Calculated properties

formula & space group & case & method & calculated direct band gap [eV] \\
\hline
rhombohedral Ga2AlBP4 & R3m, no. 160 & (11-20) in-plane biaxial strain of -2.25%, no out-of-plane cell relaxation & HSE12s & 1.618 \\